Simulation summary

HSE06 run on AgCaCu₂Ni₂ (Imm2) finished: calculated VBM–CBM gap = 0.00 eV